* LiSrGaP2 [C2/m]: r²SCAN mean atoms-in-molecules (AIM) charge on Li 0.86 e, mean atoms-in-molecules (AIM) charge on Sr 1.46 e, mean atoms-in-molecules (AIM) charge on Ga 0.78 e, mean atoms-in-molecules (AIM) charge on P -1.55 e
* ordered Mg1.5Zn0.5Rh [Cmmm]: r²SCAN shortest Mg–Rh distance 2.63 Å, shortest Mg–Zn distance 2.71 Å
* BaTb2ZnO5 [Pnma]: r²SCAN splitting of the top two valence bands 0.00 eV
* La2Al2Sn [Cmcm]: r²SCAN density of states at the Fermi energy 0.43 per eV per atom
* HfTa5C6 [C2/m]: r²SCAN number of 5d electrons per hafnium atom in filled states 2.9, number of 5d electrons per tantalum atom in filled states 3.7, number of 2p electrons per carbon atom in filled states 3.4, centre of gravity of the occupied C 2p states with respect to the Fermi energy -4.78 eV
* Cs2KAuO2 [P42/mnm]: r2SCAN+rVV10 calculated E_gap 1.79 eV
* SrZn4Ga3 [P4/mmm]: r²SCAN spectral width of the indefinite-permittivity range 0.00 eV, mean imaginary part of the interband dielectric function from 800 to 2500 nm 33
* ordered Cs0.25K0.25Na0.5Li3SiO4 [I4/m]: r²SCAN compression modulus 73 GPa